Calculated properties

The Zr_Ag defect in hcp Ag (P63/mmc) (site fraction 1/36) was studied in DFT-HSE06 (remark: doubtful: it includes the strain energy of another functional's geometry), where its substitutional energy equals 0.57 eV.
The Ni_Au defect (4-fold site) in BaAu3Ge (C2/m) (site fraction 1/18) was studied in DFT-r2SCAN, where its substitutional energy equals 0.60 eV.